Calculated properties

Formula, Symmetry, System, Theory, Result, experiment
ScBiO3, "Cc, monoclinic", "ε_[001] = +1.5%, uniaxial", PBEsol, longest distance from Bi to its first shell of neighbours 2.470 Å; mean transverse strain -0.420 %, -
Fr4K2ICl5, P-3m1, at 2 GPa, r2SCAN, volume 38 Å³ per atom, -
RuWO5, "Amm2, orthorhombic", "biaxial ε∥ = +0.75%, (100) plane", PBEsol, "density of states within about 0.2 eV of the Fermi level 0.241 states/eV per atom; energy relative to the unstrained cell 1.972 meV/atom; mean in-plane stress, positive in tension 3.755 GPa", -
europium hexaboride (EuB6), "Pm-3m, cubic", -, PBEsol, density of states within about 0.2 eV of the Fermi level 0.855 states/eV per atom; spin polarisation near the Fermi level 94.24 %; shear modulus (Hill average) 106.2 GPa; Young's modulus (Hill average) 260.9 GPa; elastic constant C11 455.6 GPa; elastic constant C12 12.61 GPa, "C11 415 GPa (single crystal, 200 K, ultrasonic), C12 42 GPa (single crystal, 200 K, ultrasonic)"